1. Zn2Zr3O8 [C2/m, No. 12]: SevenNet-0 (machine-learned potential) (remark: without LO-TO splitting) highest phonon wavenumber at q = 0 (without LO–TO splitting) 635 cm⁻¹